First-principles data

ordered Hf$_{0.5}$Zr$_{0.5}$O$_{2}$ (P$\bar{4}$m2, no. 115), strained +1.12% in shear between [110] and [001] by GLLB-SC => electron effective mass 1.14 m_e
SnSi$_{2}$CO$_{8}$ (P$\bar{4}$m2, no. 115) by GGA-PBEsol => electron effective mass 0.76 m_e
Cs$_{2}$PNO$_{6}$ (Pm, no. 6) by GGA-PBEsol => electron effective mass 1.03 m_e
ordered Hf$_{0.75}$Zr$_{0.25}$O$_{2}$ (P$\bar{4}$m2, no. 115) by TPSS => electron effective mass 1.02 m_e
K$_{2}$SeBr$_{6}$ (Fm$\bar{3}$m, no. 225), at 2 gigapascals by DFT-LDA => electron effective mass 0.22 m_e
cubic LaGaO$_{3}$ by optB88-vdW => electron effective mass 0.30 m_e
CdInAlO$_{4}$ (R3m, no. 160) by LAK => electron effective mass 0.27 m_e
Ga3B2N5 (I-4m2), +3% shear strain between [001] and [110] by r2SCAN meta-GGA => electron effective mass 0.34 m_e
MgSnO$_{3}$ (R32, no. 155) by GGA-PBEsol => electron effective mass 0.26 m_e
CaAl$_{2}$ZrO$_{6}$ (R32, no. 155), keeping the CaAl$_{2}$TiO$_{6}$ lattice by GGA-PBE => electron effective mass 1.34 m_e
PbMnCl$_{2}$I$_{2}$, nanosheet, biaxial in-plane strain ε = +1.2% by revPBE (remark: doubtful) => electron effective mass 2.98 m_e
ordered Sn$_{0.5}$Si$_{0.5}$O$_{2}$ (P2$_{1}$, no. 4) by GGA-PBEsol => electron effective mass 0.65 m_e
high quartz (SiO$_{2}$), [1$\bar{1}$00] axis strained uniaxially by +1% by GLLB-SC => electron effective mass 0.57 m_e [lab value: SiO2 (amorphous): electron mass 0.5 m_e (film, tunnelling effective mass, thermally grown thin oxide, Fowler-Nordheim tunnelling)]
LuYAl2O6 (P4/mmm) by GGA-PBEsol => electron effective mass 0.44 m_e
lithium niobite (LiNbO$_{2}$), biaxially strained by +1% in the (0001) plane by DFT-LDA => electron effective mass 1.59 m_e
Na$_{2}$AuClBr$_{2}$ (P3m1, no. 156) by GGA-PBEsol => electron effective mass 0.32 m_e